Computed values

InGaZnO$_{4}$ in a low-density amorphous state at 5.53 g/cm³, O atom (bonded to 2 In and 2 Zn; 3.99 Å from the defect) at interstitial H (charge -1; as a hydroxyl; nearest metals Ga at 2.4 Å, In at 2.6 Å, In at 2.7 Å, Ga at 2.7 Å and Ga at 2.9 Å) / r2SCAN (remark: such values missed their lab check; a learned potential made the glass; metals trap two of the electrons, and in HSE06 such forms are almost never as stable as charge +1; the sign means little, as η is near 1) / ¹⁷O NMR quadrupolar coupling parameter C_Q: 0.92 MHz / η (EFG): 0.93